DFT results

r²SCAN predicts that Ir substituting for Si in α-quartz silica (space group No. 154) (remark: the spin is unsure) has an on-site magnetic moment of Ir in the +2 charge state, integrated over the PAW sphere of 0.47 μ_B, an on-site magnetic moment of Ir in the 0 charge state, integrated over the PAW sphere of 1.83 μ_B, an on-site magnetic moment of Ir in the -1 charge state, integrated over the PAW sphere of 1.38 μ_B, an on-site magnetic moment of Ir in the -2 charge state, integrated over the PAW sphere of 0.76 μ_B and an on-site magnetic moment of Ir in the -4 charge state, integrated over the PAW sphere of 0.78 μ_B.
r²SCAN gives Ir substituting for In in bixbyite indium oxide (space group No. 206) (on the 8a site with 6 O neighbours at a mean 2.18 Å) (remark: a lower state may be missing; the spin is unsure) an on-site magnetic moment of Ir in the +1 charge state, integrated over the PAW sphere of 0.71 μ_B.
r²SCAN gives Ir on Ga's site in ZnInGaO4 (space group R3m) (remark: the spin is unsure) an on-site magnetic moment of Ir in the +2 charge state, integrated over the PAW sphere of 2.19 μ_B, an on-site magnetic moment of Ir in the +1 charge state, integrated over the PAW sphere of 1.88 μ_B, an on-site magnetic moment of Ir in the 0 charge state, integrated over the PAW sphere of 1.35 μ_B and an on-site magnetic moment of Ir in the -1 charge state, integrated over the PAW sphere of 0.77 μ_B.